AM05 run on (010) Sr6N2OF3 surface [C2/m], 11.1 Å thin film finished: work function = 1.05 eV
N12 run on (100) ScZrTi2P2 surface [I4mm], 7.3 Å thin film finished: work function = 3.34 eV
optB88-vdW run on ordered W0.5Mo0.5Ge2, thin film exposing the (110) face, approximately 9 Å thick, with Ta on the outermost Mo sites finished: work function = 4.32 eV
HSE03 run on Pd5Cu4 [I4/mmm], (101) surface, 10.1 Å film finished: work function = 4.82 eV
BEEF-vdW run on (10-10) Mg3PtGa3Ge2 surface [P-62m], 17.5 Å thin film finished: work function = 4.01 eV
rVV10 run on Co3NiO8 [R-3m], two-dimensional structure, thickness 1 layer finished: work function = 7.86 eV
DFT (r2SCAN) run on (110) Ta4WRu surface [P4/mmm], 6.8 Å thin film finished: work function = 4.68 eV
vdW-DF3-opt1 run on Y2TeSe [P4mm], (110) surface, 11.6 Å film finished: work function = 3.30 eV
HISS run on Ti4MnIr, (110) film, about 8 Å thick, with Pt for the outermost Ir finished: work function = 4.27 eV
DFT (r2SCAN) run on PtTeSe4, Li substituting for Pt in a sheet, 25% Li finished: work function = 5.52 eV
DFT (PBEsol) run on (11-20) Ru3Ni surface [P-6m2], 4.0 Å thin film finished: work function = 4.51 eV
r²SCAN+SOC run on (11-20) WMoAl2N4 surface [P3m1], 7.5 Å thin film finished: work function = 3.73 eV
vdW-DF2 run on (010) Y2CrMoCSi2 surface [Cm], 9.3 Å thin film finished: work function = 3.61 eV
DFT (PBEsol) run on ThNiSi [I41md], (110) surface, 7.1 Å film finished: work function = 3.64 eV
DFT-LDA run on (001) LiUN2 surface [I4_1/amd], 11.0 Å thin film finished: work function = 2.19 eV
HLE17 run on (11-20) BaPdAg2 surface [R-3m], 4.6 Å thin film finished: work function = 2.79 eV